First-principles data

[rev-vdW-DF2] inward hopping of O at the Si termination of PtSi(011), lattice setting b < a < c, 1.3 × 10¹⁴ O atoms/cm², initial state the most stable site at depth ≤ 2.37 Å, final state the most stable site at depth 2.37–4.73 Å (remark: not checked against measurements; metastable, as a structure with a displaced host atom lies lower): overall barrier (without zero-point energy) = 1.20 eV, zero-point correction to the barrier = -0.03 eV, rate prefactor (300 °C) = 7.1e+12 s⁻¹
[BEEF-vdW on rescaled rev-vdW-DF2 geometries] F in-diffusion at the Si-terminated (10-11) surface of hexagonal MoSi2, most weakly bound F adatom at a coverage of 5.6 atoms/nm² (4 per cell), the rest remaining adsorbed, from its most stable surface site to its most stable subsurface site within 2.15 Å of the surface (remark: not checked against measurements; the saddle leads to a state with another adatom moved): overall barrier (without zero-point energy) = 5.16 eV
[HSE06-D3(BJ)//r2SCAN+rVV10] Si(100) (2×1) surface with two H per dimer, one on each dimer atom, reaction Si-H* + Ni(iPr-amd)2 → Si-Ni(iPr-amd)* + HiPr-amd (ligand exchange on a hydrogen-ended surface; iPr-amd = N,N'-diisopropylacetamidinato), 1.18 nm² surface cell (remark: not checked against measurements; a lower path may exist; a spin crossing wasn't calculated): overall barrier (largest rise from any state to a later one, desorption included) = 1.26 eV
[r2SCAN+rVV10] clean alpha-Al2O3 (1-102), etch step *Al + *OH + HF(g) → *Al-F + H2O(g) (HF turning OH into H2O; once the site has reacted with 1 HF), 1.22 nm² surface cell (remark: not checked against measurements; a better way to the gas may need less; a lower path may exist): overall barrier (largest rise from any state to a later one, desorption included) = 3.43 eV
[BEEF-vdW on rescaled rev-vdW-DF2 geometries] outward diffusion of N at the Si/Ti-terminated TiSi(210) surface, axes b < c < a, the most weakly bound atom of an adsorbed layer of 10.3 N atoms/nm² (10 per cell), with the others left on the surface, from its most stable site 2.15 to 4.3 Å deep to that up to 2.15 Å deep (remark: not checked against measurements; the layer reconstructs the surface, and other reconstructions may be lower): overall barrier (without zero-point energy) = 1.17 eV
[RPBE on rescaled rev-vdW-DF2 geometries] outward diffusion of C at the Sc-terminated ScSi(010) surface, axes c < a < b, 1.7 C atoms/nm², from its most stable site up to 2.15 Å deep to that on the surface (remark: not checked against measurements; a host atom moved far off its site; run without spin, though it may be magnetic): overall barrier (without zero-point energy) = 1.19 eV
[rev-vdW-DF2] inward diffusion of N at the Si/Ti-terminated Ti5Si3(0001) surface, 2.1 N atoms/nm², from its most stable site on the surface to that up to 2.15 Å deep (remark: not checked against measurements): overall barrier (without zero-point energy) = 0.39 eV, zero-point correction to the barrier = -0.01 eV, rate prefactor (300 °C) = 5.8e+12 s⁻¹
[r2SCAN+rVV10] hydroxylated m-HfO2(-111) slab carrying 2.3 terminal OH and 2.3 bridging OH groups per square nanometre, reaction O-TiCl3* + H2O → O-TiCl2(OH)* + HCl (co-reactant's ligand exchange; following O-H* + TiCl4 → O-TiCl3* + HCl; the grafted Ti is bonded to two O of the surface), 1.31 nm² supercell (remark: this method missed its lab check on barriers; a higher saddle may lie on the way; the barrier may be largely the molecule's release from another site; the path ends above the lowest product, and the step's own rise may be far lower; the products lie above the transition state; the saddle covers only part of the step): overall barrier (largest rise from any state to a later one, desorption included) = 1.79 eV
[BEEF-vdW on rescaled rev-vdW-DF2 geometries] B penetration into Nb(110), θ_B = 1.6 atoms/nm², lowest surface minimum → lowest subsurface minimum ≤ 2.15 Å deep (remark: not checked against measurements): overall barrier (without zero-point energy) = 0.67 eV
[r2SCAN+rVV10] amorphous InGaZnO4 with 6.9×10¹⁴ OH/cm², reaction O-H* + O-WCl4* → (O)2WCl3* + HCl (later ligand exchange; following O-H* + WCl5 → O-WCl4* + HCl; the grafted W is bonded to one O and one OH of the surface), 1.16 nm² surface cell (remark: this method missed its lab check on barriers; charge probably enters the slab's conduction band, so it's sensitive to the k-mesh and method; may be largely strain; one patch of a glass that a learned potential made; other bonds change too; the reference surface relaxed to a lower form; the saddle covers only part of the step; the starting fragment isn't quite the equation's): overall barrier (largest rise from any state to a later one, desorption included) = 1.49 eV
[RPBE on rescaled rev-vdW-DF2 geometries] oxygen ingress at the Al/Ru-terminated (110) face of RuAl, O overlayer of areal density 10.5 nm⁻² (8 atoms per cell), most weakly held atom penetrating from its optimal site no more than 2.15 Å beneath the surface to its optimal site 2.15 to 4.3 Å beneath it, remainder left adsorbed (remark: not checked against measurements): overall barrier (without zero-point energy) = 1.70 eV
[rev-vdW-DF2//r2SCAN+rVV10] hydroxylated ZnO (wurtzite) (0001), 5.6 bridging OH/nm^2, reaction O-H* + SnBr4 → O-SnBr3* + HBr (first ligand exchange), 1.08 nm² surface cell (remark: r2SCAN+rVV10 missed its lab check on barriers; a higher saddle may lie on the way; the path ends above the lowest product, and the step's own rise may be far lower; the polar slab has an unscreened field; the saddle covers only a later part of the step; the saddle may be that of another motion): overall barrier (largest rise from any state to a later one, desorption included) = 2.41 eV
[RPBE//r2SCAN+rVV10] YF3 (010) surface, ligand transfer F* + TiCl4 → Cl* + TiFCl3, which hands Cl to a top Y atom (originally bonded to 8 F), 1.66 nm² surface cell (remark: r2SCAN+rVV10 missed its lab check on barriers; a higher saddle may lie on the way; a lower path may exist; a more strongly bound state lies off this path; the saddle may be that of another motion): overall barrier (largest rise from any state to a later one, desorption included) = 0.76 eV
[r2SCAN+rVV10] hydroxylated m-ZrO2(-111) slab carrying 4.5 bridging OH groups per square nanometre, reaction O-H* + O-Zr(NEt2)3* → (O)2Zr(NEt2)2* + HNEt2 (later ligand exchange; following O-H* + Zr(NEt2)4 → O-Zr(NEt2)3* + HNEt2; the grafted Zr is bonded to two O of the surface), 1.33 nm² supercell (remark: this method missed its lab check on barriers; other bonds change too; the path ends above the lowest product, and the step's own rise may be far lower): overall barrier (largest rise from any state to a later one, desorption included) = 1.30 eV
[rev-vdW-DF2//r2SCAN+rVV10] hydroxylated rutile SnO2(110), with 4.7 terminal OH and 4.7 bridging OH per nm², reaction O-SnMe(NMe2)2* + H2O → O-SnMe(NMe2)(OH)* + HNMe2 (co-reactant's ligand exchange; following O-H* + SnMe(NMe2)3 → O-SnMe(NMe2)2* + HNMe2; the grafted Sn is bonded to one O and one OH of the surface), 1.29 nm² cell (remark: r2SCAN+rVV10 missed its lab check on barriers; a barrierless path may exist; a lower path may exist; a structure isn't fully relaxed; charge probably enters the slab's conduction band, so it's sensitive to the k-mesh and method; no saddle was found; sensitive to the slab's thickness): overall barrier (largest rise from any state to a later one, desorption included) = 0.70 eV
[RPBE//r2SCAN+rVV10] GaN(10-10) with all outermost Ga and N atoms singly capped by F and H respectively, etch step *GaF + *NH + HF(g) + HF(g) → *GaF-F + *NH-H + HF(g) (HF splitting its H-F bond over GaF and NH, with a second HF as the proton's relay), 0.99 nm² surface cell (remark: not checked against measurements; a better way to the gas may need less; a higher saddle may lie on the way; a lower path may exist; the saddle covers only a later part of the step): overall barrier (largest rise from any state to a later one, desorption included) = 2.42 eV